First-principles data

| crystal | symmetry | theory | E_ST (hole) [eV] | self-trapped hole level depth [eV] |
|---|---|---|---|---|
| monoclinic C2SO4F4 | P21/c, No. 14 | r2SCAN+rVV10 | 0.878 | 1.85 |